Simulation summary

the reaction RhCl(PF3)2* + Al(CH3)2* → Al(CH3)2Cl* + Rh(PF3)2* on Al/Rh-terminated RhAl(110) | harmonic transition-state theory on RPBE//rev-vdW-DF2 (remark: only an estimate, as no saddle converged) | log10 of the site-normalized backward rate constant in s⁻¹ at unit coverages, 300 °C: 5.4
the reaction CCHCHCHCCHCHC* → CHCHCHC* + CCHCHC* on Rh(111) precovered with 6.0 O per nm², 1.01 nm² cell | harmonic transition-state theory on RPBE//rev-vdW-DF2 (remark: the layer rearranges into a higher form than its reference, and a lower one may exist; may be too fast, as any rise to the separated fragments isn't counted) | log10 of the site-normalized backward rate constant in s⁻¹ at unit coverages, 300 °C: 5.5
surface step Nb(CH3)2* + H* ⟶ Nb(CH3)* + CH4* on NbSi2(10-12) terminated by Si | harmonic transition-state theory on r2SCAN+rVV10//rev-vdW-DF2 (remark: the same calculation in rev-vdW-DF2 missed its lab check on barriers; the surface itself rearranges; the saddle is only one stage's, and another may be higher; the path may not begin at the reactant's pose; DFT didn't follow the whole path) | log10 of the site-normalized backward rate constant in s⁻¹ at unit coverages, 300 °C: 1.0
reaction Ru(EtCp)(dmpd)* + O* → Ru(cyclo[C(CHCH3)CHCHCHCH])(dmpd)* + OH* on Ru(10-11), dmpd: 2,4-dimethylpentadienyl | harmonic transition-state theory on r2SCAN+rVV10//rev-vdW-DF2 (remark: the same calculation in rev-vdW-DF2 missed its lab check on barriers; close to its periodic image, so may depend on the cell's size) | log10 of the site-normalized backward rate constant in s⁻¹ at unit coverages, 300 °C: -24.3
the reaction CH3CH2OH* + F* → CH3CH2O* + HF* on W(110) | harmonic transition-state theory on rev-vdW-DF2 (remark: this method missed its lab check on barriers) | log10 of the site-normalized backward rate constant in s⁻¹ at unit coverages, 300 °C: 10.2
decomposition of SiCl2* to SiCl* and Cl* on the Sc/Si-terminated (010) surface of ScSi indexed with c < a < b | harmonic transition-state theory on RPBE//rev-vdW-DF2 (remark: the program warned about an electronic state; a bond is so stretched that an adsorbate may be little more than its pieces; the barrier may be far too high, as the path may not begin at the reactant's lowest pose; only an estimate, as no saddle converged) | log10 of the site-normalized backward rate constant in s⁻¹ at unit coverages, 300 °C: -2.0
dissociation of adsorbed Zn(C2H5)Cl into adsorbed Zn(C2H5) and Cl on Ni(111) | harmonic transition-state theory on RPBE//rev-vdW-DF2 (remark: no saddle, as the path falls straight to the products; a reactant or product has no intact minimum) | log10 of the site-normalized backward rate constant in s⁻¹ at unit coverages, 300 °C: 9.1
the reaction Al(iPr-amd)Cl2* → AlCl2* + iPr-amd* on Al/Co-terminated CoAl(110), iPr-amd: N,N'-diisopropylacetamidinate | harmonic transition-state theory on r2SCAN+rVV10//rev-vdW-DF2 (remark: the same calculation in rev-vdW-DF2 missed its lab check on barriers; the slab's lower magnetic state isn't used) | log10 of the site-normalized backward rate constant in s⁻¹ at unit coverages, 300 °C: 10.3 | log10 of the reactive uptake coefficient per gas-surface collision at T = 300 °C: 0.0
step in which adsorbed Al(C2H5)2 and adsorbed IrF6 react to give adsorbed Al(C2H5)2F and adsorbed IrF5 on Al/Ir-terminated IrAl(110) | harmonic transition-state theory on RPBE//rev-vdW-DF2 | log10 of the site-normalized backward rate constant in s⁻¹ at unit coverages, 300 °C: -13.9
dissociation of adsorbed SiH3I into adsorbed SiH3 and I on Mo(111) | harmonic transition-state theory on RPBE//rev-vdW-DF2 (remark: it probably has a faster way to split; no saddle, as the path falls straight to the products; a reactant or product has no intact minimum) | log10 of the site-normalized backward rate constant in s⁻¹ at unit coverages, 300 °C: -6.2
bond scission of adsorbed C2H5 that gives CH3* and CH2* on Si-terminated WSi2(112) with the tetragonal crystal structure | harmonic transition-state theory on r2SCAN+rVV10//rev-vdW-DF2 (remark: the same calculation in rev-vdW-DF2 missed its lab check on barriers; the surface itself rearranges) | log10 of the site-normalized backward rate constant in s⁻¹ at unit coverages, 300 °C: -11.3
the reaction MoF5* + SiCl3* → MoF4* + SiCl3F* on Si-terminated Mo3Si(110) | harmonic transition-state theory on rev-vdW-DF2 (remark: this method missed its lab check on barriers; a bond is so stretched that an adsorbate may be little more than its pieces; further bonds break past the saddle) | log10 of the site-normalized backward rate constant in s⁻¹ at unit coverages, 300 °C: 5.4
Ti(CH2)Cl3* → TiCl3* + CH2* on TiSi2(021) (C49, Si-term., a < c < b) | harmonic transition-state theory on r2SCAN+rVV10//rev-vdW-DF2 (remark: the same calculation in rev-vdW-DF2 missed its lab check on barriers; the surface itself rearranges) | log10 of the site-normalized backward rate constant in s⁻¹ at unit coverages, 300 °C: 6.2
the reaction Al(CH3CH(CH2)CH3)2* + RuCl4* → Al(CH3CH(CH2)CH3)2Cl* + RuCl3* on Al-terminated RuAl(100) | harmonic transition-state theory on r2SCAN+rVV10//rev-vdW-DF2 (remark: the same calculation in rev-vdW-DF2 missed its lab check on barriers; a bond is so stretched that an adsorbate may be little more than its pieces; the barrier may be too low, as DFT didn't follow the whole path) | log10 of the site-normalized backward rate constant in s⁻¹ at unit coverages, 300 °C: 3.7
the reaction Pt(CH3)(CO)* → Pt(CH3)* + CO* on Si-terminated PtSi(011) (axes b < a < c) | harmonic transition-state theory on r2SCAN+rVV10//rev-vdW-DF2 (remark: the same calculation in rev-vdW-DF2 missed its lab check on barriers) | log10 of the site-normalized backward rate constant in s⁻¹ at unit coverages, 300 °C: 8.6
bond-breaking step that turns adsorbed SiFI2 into adsorbed SiFI plus iodine adatom on Ni/Si-terminated NiSi(111) | harmonic transition-state theory on optB88-vdW//rev-vdW-DF2 (remark: the same calculation in rev-vdW-DF2 missed its lab check on barriers; the surface itself rearranges; an adsorbate has partly split) | log10 of the site-normalized backward rate constant in s⁻¹ at unit coverages, 300 °C: 6.7
reaction CuCl* → Cu* + Cl* on Al-terminated θ-CuAl2(001) precovered with 15.7 Al per nm², A = 1.46 nm² | harmonic transition-state theory on rev-vdW-DF2 (remark: this method missed its lab check on clean surfaces' barriers; the surface itself rearranges; an adsorbed state may be short-lived) | log10 of the site-normalized backward rate constant in s⁻¹ at unit coverages, 300 °C: 8.0
decomposition of adsorbed MoO(NH3)Cl to adsorbed MoOCl and NH3 over the Mo/N-terminated (001) surface of β-Mo2N | harmonic transition-state theory on r2SCAN+rVV10//rev-vdW-DF2 (remark: the same calculation in rev-vdW-DF2 missed its lab check on barriers; the program warned about an electronic state) | log10 of the site-normalized backward rate constant in s⁻¹ at unit coverages, 300 °C: 6.4
cyclo[CH(SiI2)CHCHCHCH]* → Cp* + SiI2* (* = adsorbed) on Si-terminated tetragonal MoSi2(112) | harmonic transition-state theory on r2SCAN+rVV10//rev-vdW-DF2 (remark: the same calculation in rev-vdW-DF2 missed its lab check on barriers; the surface itself rearranges; a pose with a barely broken bond is lower) | log10 of the site-normalized backward rate constant in s⁻¹ at unit coverages, 300 °C: 7.3
the reaction AlH2(CH3)* → AlH(CH3)* + H* on Al/Ni-terminated NiAl(110) | harmonic transition-state theory on rev-vdW-DF2 (remark: this method missed its lab check on barriers) | log10 of the site-normalized backward rate constant in s⁻¹ at unit coverages, 300 °C: 10.4 | log10 of the reactive uptake coefficient per gas-surface collision at T = 300 °C: 0.0
SiI3N(CH3)2* → N(CH3)2* + SiI3* on the Si-terminated ZrSi2(021) surface (c < a < b) | harmonic transition-state theory on RPBE//rev-vdW-DF2 (remark: the path may rise further; only an estimate, as no saddle converged) | log10 of the site-normalized backward rate constant in s⁻¹ at unit coverages, 300 °C: 4.5 | log10 of the reactive uptake coefficient per gas-surface collision at T = 300 °C: -10.1
Si2H6_ad → SiH3SiH2_ad + H_ad on δ-Ni2Si (100) (Ni-terminated, axes b < a < c) | harmonic transition-state theory on RPBE//rev-vdW-DF2 (remark: a bond is so stretched that an adsorbate may be little more than its pieces; it probably has a faster way to split) | log10 of the site-normalized backward rate constant in s⁻¹ at unit coverages, 300 °C: 11.9
CH2NH2* → CH2NH* + H* on the Si-terminated TaSi2(10-12) surface | harmonic transition-state theory on optB88-vdW//rev-vdW-DF2 (remark: the same calculation in rev-vdW-DF2 missed its lab check on barriers; the surface itself rearranges) | log10 of the site-normalized backward rate constant in s⁻¹ at unit coverages, 300 °C: 1.9
step in which adsorbed Ta(CH3)3Cl2 and adsorbed AlCl3 react to give adsorbed Ta(CH3)3Cl and adsorbed AlCl4 on Al-terminated Al3Ta(110) | harmonic transition-state theory on r2SCAN+rVV10//rev-vdW-DF2 (remark: the same calculation in rev-vdW-DF2 missed its lab check on barriers; the barrier may be too low, as DFT didn't follow the whole path) | log10 of the site-normalized backward rate constant in s⁻¹ at unit coverages, 300 °C: -5.1
the reaction CoH(PF3)2* → CoH(PF3)* + PF3* on Co(0001) | harmonic transition-state theory on r2SCAN+rVV10//rev-vdW-DF2 (remark: the same calculation in rev-vdW-DF2 missed its lab check on barriers; a ligand is bound by another atom than usual; an earlier saddle may be higher; the saddle is mainly another motion than the bond's breaking) | log10 of the site-normalized backward rate constant in s⁻¹ at unit coverages, 300 °C: 6.1
the reaction Ti(NH2)I4* → TiI4* + NH2* on N/Ti-terminated TiN(100) | harmonic transition-state theory on r2SCAN+rVV10//rev-vdW-DF2 (remark: the same calculation in rev-vdW-DF2 missed its lab check on barriers; an adsorbed state has a lower form, perhaps behind a barrier; a lower minimum than the products' lies just after the saddle) | log10 of the site-normalized backward rate constant in s⁻¹ at unit coverages, 300 °C: 13.1
HCl* → Cl* + H* on Cl-precovered Ir(111) (6.8 Cl atoms/nm²), A = 1.03 nm² | harmonic transition-state theory on rev-vdW-DF2 (remark: this method missed its lab check on clean surfaces' barriers) | log10 of the site-normalized backward rate constant in s⁻¹ at unit coverages, 300 °C: 5.8
step NiCl2* + Si* → NiCl* + SiCl* on NiSi2(111) with Si termination | harmonic transition-state theory on r2SCAN+rVV10//rev-vdW-DF2 (remark: the same calculation in rev-vdW-DF2 missed its lab check on barriers; the path may rise further; the barrier may be too low, as DFT didn't follow the whole path; only an estimate, as no saddle converged) | log10 of the site-normalized backward rate constant in s⁻¹ at unit coverages, 300 °C: 6.9
the reaction Ta(NH3)Cl4* → Ta(NH2)Cl4* + H* on N-terminated ε-TaN(10-11) | harmonic transition-state theory on RPBE//rev-vdW-DF2 (remark: a bond is so stretched that an adsorbate may be little more than its pieces) | log10 of the site-normalized backward rate constant in s⁻¹ at unit coverages, 300 °C: -1.7